According to PBEsol on HSE06 geometries, the complex formed by a substitutional B impurity and an interstitial Ni atom in diamond cubic silicon (charge 0, spin 1/2, about Cs symmetry, nucleus: B with 4 Si at 2.07 to 2.17 Å and 1 Ni at 2.10 Å, part of the defect, 2.1 Å from the atom with the most spin) (remark: another electronic state than HSE06's) has an isotropic hyperfine parameter a for ¹¹B of -0.04 MHz, a ¹¹B anisotropic hyperfine constant b (A∥ = a + 2b) of -0.58 MHz and a net unpaired spin inside the atomic Voronoi polyhedron of 0.012 electrons.
At the r2SCAN level, an O atom (bonded to 2 In, 1 Ga and 1 Zn; 2.60 Å from the defect) at an O vacancy with one H 2.3 Å away (charge -1; as H on metal; the missing O was bonded to 2 In and 1 Zn; the metals nearest to the vacant site are In at 1.6 Å, In at 1.8 Å, Zn at 2.3 Å, Zn at 2.8 Å and Zn at 3.3 Å) in a-InGaZnO (In:Ga:Zn = 2:1:2) (remark: such values missed their lab check; a learned potential made the glass; metals trap two of the electrons, and in HSE06 such forms are almost never as stable as charge +1) shows a ¹⁷O quadrupole coupling C_Q (eQV_zz/h) of -2.97 MHz and a η_Q of 0.68.
At the TASK level, interstitial H near the interface of GeO2 on Ge(111) (2.9 Å into the Ge from interface 1, bonded to 1 Ge at charge +1, bonded to 1 Ge at charge -1) (remark: one site in one model; one charge is only metastable; its depth differs with its charge; the same calculation in HSE06 missed its lab check) shows a (+1/0) charge transition level above the Ge VBM of -0.17 eV.
At the B3LYP-D4/C-PCM level, the fourth intermediate in the aqueous cleavage of the In-P bond of In(OH)2(H2O)-PH2 (a cluster model of InP) by acetic acid (3 further explicit waters, etchant at 1 mol/L, a path on which the metal first binds the new group; at this point: with the bond whole and a new group other than water on the metal) shows an In(central)–P(leaving) bond length of 2.732 Å.
At the r2SCAN level, the complex formed by a F-for-O substitution and a Sn-for-Si substitution in low quartz (silica) (energetically preferred configuration in each charge state) (remark: the supercell may bias an open shell's anisotropy; not checked against measurements) shows a strain derivative of the formation energy in charge state 0 under tensile biaxial strain in the (001) plane of -123 meV/%, a dE_f/dε for uniaxial stress ∥ [100] (ε > 0 in tension, q = 0, min. over orientations) of -80 meV/% and a maximum ∂E_form/∂ε over orientations, uniaxial tension along [100] with lateral relaxation, charge state 0 of -26 meV/%.
According to r²SCAN+rVV10, ZnEt2 adsorbed on bare α-Al2O3(1-102) (coverage 0.82 per nm², intact) has a length of the shortest adsorbate-to-surface Zn-Al bond of 2.53 Å, a length of the shortest adsorbate-to-surface C-Al bond of 2.32 Å, a length of the shortest adsorbate-to-surface Zn-O bond of 2.18 Å, a largest change in Zn-C bond length on adsorption of 0.106 Å and a largest change in C-H bond length on adsorption of 0.017 Å.
At the LDA level, tetragonal HfO2:Mg,W (P42/nmc, 6.25% Mg and 6.25% W relative to all cations) (unstressed, disorder represented by a single Hf28Mg2W2O64 quasirandom cell) (remark: not checked against measurements; the tetragonal cell is distorted, and is tetragonal only on average) shows a one third of the trace of the optical dielectric tensor of 5.22.
According to HSE06, a Hg-for-Ti substitution in antiferrodistortive STO (spin magnetic moments of 0 and 1 μB in charge states +2 and +1, respectively) (remark: one charge is never the lowest (negative U); depends on the cell's size; may include a distortion of the host itself) has a total mass-weighted distortion ΔQ (+2/+1) of 1.88 amu^½ Å and a maximum ionic displacement between the +2 and +1 charge states of 0.14 Å.
At the r²SCAN+rVV10//rev-vdW-DF2 level, adsorbed CH3CHO on Ir(100) (remark: the same calculation in rev-vdW-DF2 missed its lab check on binding energies; some starts fell apart, so it may be short-lived) shows an adsorption Gibbs free energy ΔG_ads(T, p) at T = 200 °C and p = 10 Pa, harmonic approximation of -0.08 eV, an adsorption Gibbs free energy ΔG_ads(T, p) at T = 300 °C and p = 10 Pa, harmonic approximation of 0.19 eV and an adsorption Gibbs free energy ΔG_ads(T, p) at T = 400 °C and p = 10 Pa, harmonic approximation of 0.46 eV.
According to PBEsol on HSE06 geometries, Be on C's site next to N on C's site in C (Fd-3m) (charge 0, spin 1/2, about Cs symmetry, nucleus: C with 4 C at 1.53 to 1.55 Å, 4.01 Å from the atom with the most spin, mean of 2 alike) has an A_iso(¹³C) of 5.84 MHz, a dipolar ¹³C hyperfine coupling constant T (A∥ = a_iso + 2T) of 3.37 MHz and a net unpaired spin inside the atomic Voronoi polyhedron of 0.023 electrons.
At the ωB97M-V/SMD//B3LYP-D4 level, the first transition state for Ge-O bond cleavage by F⁻ in the GeO2 cluster model Ge(OH)3-OGe(OH)3 in water (1 further explicit water, etchant at 1 mol/L, associative path; at this point: Ge-F forms) shows a Wiberg bond index of the Ge–O bond to the leaving group of 0.73, an intrinsic atomic orbital partial charge on the central germanium atom of 1.76 e, an IAO partial charge of the leaving oxygen atom of -0.94 e and a Ge-F Wiberg bond order (forming bond) of 0.14.
At the r2SCAN level, a Ga atom (bonded to 4 O; 3.59 Å from the defect) at interstitial H (charge -1; as a hydroxyl; nearest metals Ga at 2.5 Å, Ga at 2.5 Å, Ga at 2.6 Å, Ga at 2.6 Å and Ga at 2.9 Å) in amorphous In-Ga oxide (In:Ga = 1:5) (remark: such values missed their lab check; a learned potential made the glass; metals trap two of the electrons, and in HSE06 such forms are almost never as stable as charge +1; includes a lasting rearrangement of the glass) shows a ⁷¹Ga QCC (C_Q) of -19.6 MHz and a η_Q of 0.60.